DFT results

BiIn2SbTe4 (#10), P-on-Te substitution (P_Te) (next to 2 Bi, 3 In and 1 Sb), 1 in 16 | r2SCAN (remark: doubtful: the cells may differ in a second way, such as a distortion that only some of them made, so their differences needn't come from the stated change) | cell length a: 7.785 angstrom | b: 4.473 angstrom | lattice constant c: 7.828 angstrom | average nearest-neighbor distance at the 6-coordinate dopant site: 2.960 angstrom | relative change in volume per atom: -2.587 %
Hg2Yb (#191) | r2SCAN | cell length a: 4.914 angstrom | lattice constant c: 3.474 angstrom | mass density: 13.12 g/cc | average distance from each atom to its closest neighbor: 3.001 angstrom | shortest interatomic contact: 2.837 angstrom
tribarium silicate (Ba3SiO5) (#215) | r2SCAN | cell length a: 5.489 angstrom
ordered Sn0.4375Si0.5625 (#25) | r2SCAN | cell length a: 4.186 angstrom | b: 4.188 angstrom | lattice constant c: 23.84 angstrom
Ni8SbSn2 (#71) | r2SCAN | cell length a: 3.681 angstrom | b: 7.289 angstrom | lattice constant c: 10.97 angstrom
Cr3Hf2Si (#194) | r2SCAN | cell length a: 4.955 angstrom | lattice constant c: 8.243 angstrom
Ag2AsS4Zn (#82), Se-on-As substitution (Se_As), 1 in 4 | r2SCAN | cell length a: 5.794 angstrom | lattice constant c: 10.66 angstrom | average nearest-neighbor distance at the 4-coordinate dopant site: 2.441 angstrom | relative change in volume per atom: 0.649 %
Sn2S3Te, Sb substituting for S (site 2 of 3) in a sheet, 1 in 18 | r2SCAN | cell length a: 3.843 angstrom | b: 6.488 angstrom | thickness between the outermost atoms: 3.787 angstrom | average nearest-neighbor distance at the 3-coordinate dopant site: 2.843 angstrom | per-atom area change ΔA/A0: 0.547 %
Hf4N4Zr (#87) | r2SCAN | cell length a: 7.203 angstrom | lattice constant c: 4.504 angstrom
Ba2IrO4 (#123), S-on-O substitution (S_O), 1 in 16 | HSE06 (remark: not the ground state) | cell length a: 6.140 angstrom | lattice constant c: 3.668 angstrom | ⟨dNN⟩ at the dopant site: 2.292 angstrom | relative change in volume per atom: 2.971 %
Cr5Pt3 (#65), Al-on-Pt substitution (Al_Pt) (next to 8 Cr and 4 Pt), 1 in 12 | PBEsol (remark: doubtful: the cells may be in different spin or electronic states, so their differences needn't come from the stated change) | cell length a: 7.437 angstrom | b: 7.663 angstrom | lattice constant c: 3.715 angstrom | average nearest-neighbor distance at the 12-coordinate dopant site: 2.694 angstrom | relative change in volume per atom: -0.459 %
AlCu2Ti (#194), Pt-on-Cu substitution (Pt_Cu), 1 in 16 | r2SCAN | cell length a: 4.121 angstrom | lattice constant c: 7.625 angstrom | average nearest-neighbor distance at the 11-coordinate dopant site: 2.642 angstrom | relative change in volume per atom: 1.156 %
AgCCa2Ir (#123), Pt-on-Ag substitution (Pt_Ag), 1 in 6 | r2SCAN | cell length a: 5.129 angstrom | lattice constant c: 3.814 angstrom | average nearest-neighbor distance at the 8-coordinate dopant site: 3.089 angstrom | relative change in volume per atom: -0.556 %
Ba2Cu3MgSb4 (#21), Au-on-Cu substitution (Au_Cu) (4-fold site), 1 in 9 | r2SCAN | cell length a: 6.684 angstrom | b: 6.716 angstrom | lattice constant c: 11.19 angstrom | average nearest-neighbor distance at the 4-coordinate dopant site: 2.932 angstrom | relative change in volume per atom: 0.606 %
scheelite-type CsTcO4 (I41/a) | HSE06 | cell length a: 6.093 angstrom | lattice constant c: 14.21 angstrom | mass density: 3.711 g/cc | average distance from each atom to its closest neighbor: 1.939 angstrom | shortest interatomic contact: 1.694 angstrom
As3In8P4Sb (#8), Hg-on-In substitution (Hg_In) (site 7 of 8), 1 in 16 | r2SCAN | cell length a: 28.27 angstrom | b: 4.243 angstrom | lattice constant c: 7.437 angstrom | average nearest-neighbor distance at the 4-coordinate dopant site: 2.631 angstrom | relative change in volume per atom: -0.371 %
Ba6CuNi (#163), Zn-on-Ni substitution (Zn_Ni), 1 in 4 | r2SCAN | cell length a: 7.892 angstrom | lattice constant c: 15.16 angstrom | average nearest-neighbor distance at the 6-coordinate dopant site: 3.343 angstrom | relative change in volume per atom: 1.703 %
Al6AsNP4 (#6), Sb-on-P substitution (Sb_P) (site 4 of 4), 1 in 8 | r2SCAN | cell length a: 6.580 angstrom | b: 3.818 angstrom | lattice constant c: 9.333 angstrom | average nearest-neighbor distance at the 4-coordinate dopant site: 2.522 angstrom | relative change in volume per atom: 3.457 %
ordered Zr0.5Ti0.5Te2 (#10), S-on-Te substitution (S_Te) (next to 1 Ti and 2 Zr), 1 in 16 | r²SCAN+D3(BJ) | cell length a: 6.627 angstrom | b: 3.864 angstrom | lattice constant c: 6.702 angstrom | average nearest-neighbor distance at the 3-coordinate dopant site: 2.504 angstrom | relative change in volume per atom: -0.995 %
infinite-layer LaNiO2, Pd-on-Ni substitution (Pd_Ni), 1 in 8 | r2SCAN | cell length a: 3.981 angstrom | lattice constant c: 3.354 angstrom | average nearest-neighbor distance at the 4-coordinate dopant site: 2.076 angstrom | relative change in volume per atom: 1.149 %
PtSe8SnZr2 (#156), S-on-Se substitution (S_Se) (site 3 of 8), 1 in 32 | r²SCAN+D3(BJ) | cell length a: 3.770 angstrom | lattice constant c: 23.92 angstrom | average nearest-neighbor distance at the 3-coordinate dopant site: 2.563 angstrom | relative change in volume per atom: -0.275 %
Sn3Si5 (P-4m2) | r2SCAN | cell length a: 4.147 angstrom | lattice constant c: 11.76 angstrom
AlO6Sr2Zr (#225), vanadium-on-Zr substitution, 1 in 4 | r2SCAN | cell length a: 7.857 angstrom | average nearest-neighbor distance at the 6-coordinate dopant site: 1.892 angstrom | relative change in volume per atom: -2.783 %
Mg5NbO6 (#12) | r2SCAN | cell length a: 5.250 angstrom | b: 9.063 angstrom | lattice constant c: 5.223 angstrom | mass density: 4.411 g/cc | average distance from each atom to its closest neighbor: 2.071 angstrom | conventional unit cell angle β: 109.9 degrees
ordered InP0.4Sb0.6 (#8) | r2SCAN | cell length a: 7.713 angstrom | b: 4.453 angstrom | lattice constant c: 18.40 angstrom
MoTa4V (#123) | r2SCAN | cell length a: 3.217 angstrom | lattice constant c: 9.748 angstrom | mass density: 14.33 g/cc | average distance from each atom to its closest neighbor: 2.752 angstrom | shortest interatomic contact: 2.737 angstrom
As2CuY (#12), Sb-on-As substitution (Sb_As) (4-fold site), 1 in 16 | r2SCAN (remark: doubtful: the cells may differ in a second way, such as a distortion that only some of them made, so their differences needn't come from the stated change) | cell length a: 5.553 angstrom | b: 5.510 angstrom
La2AgGa2 (C2/m) | r2SCAN | cell length a: 10.98 angstrom | b: 4.675 angstrom | lattice constant c: 11.35 angstrom
CoFeNi2 (#123) | r2SCAN | cell length a: 3.482 angstrom | lattice constant c: 3.582 angstrom
gallium(III) sulfide (Ga2S3) (#109), Ge-on-Ga substitution (Ge_Ga), 1 in 16 | HSE06 | cell length a: 6.830 angstrom | lattice constant c: 10.70 angstrom | average nearest-neighbor distance at the 4-coordinate dopant site: 2.415 angstrom | relative change in volume per atom: 0.650 %
C2CdPTa4 (#38) | r2SCAN | cell length a: 12.92 angstrom | b: 3.231 angstrom | lattice constant c: 5.595 angstrom | mass density: 12.67 g/cc | average distance from each atom to its closest neighbor: 2.338 angstrom | avg. distance from P to its 6 NNs: 2.531 angstrom
LiNbO3-type MgTiO3 (R3c), In substituting for Ti, 1 in 8 | r2SCAN | cell length a: 5.096 angstrom | lattice constant c: 13.85 angstrom | average nearest-neighbor distance at the 3-coordinate dopant site: 2.082 angstrom | relative change in volume per atom: 1.991 %